| crystal | symmetry | system | functional | result |
|---|---|---|---|---|
| rhombohedral KInI3 | R3 | - | PET-MAD-S 1.6+D3(BJ) (machine-learned potential) | minimum optical phonon frequency ω_min at the Γ point (imaginary modes negative) 27.50 cm-1 |
| tetragonal Sr2Ca2AsBiO | I4mm | in the unit cell of Sr2Ca2SbBiO | DD-r2SCANH | calculated smallest valence-to-conduction band gap at the same k-point 1.897 eV |
| ZrTiSn2Se2 | P4mm | at 1 GPa | r²SCAN | ΔV/V -1.000 % |
| palladosilicide (Pd2Si) | - | -0.75% strain applied along the [11-20] axis | HSE | DOS within ~0.2 eV of EF 0.164 states/eV per atom; total energy per atom referenced to zero strain 0.265 meV/atom; σ_uniaxial (tensile > 0) -0.829 GPa |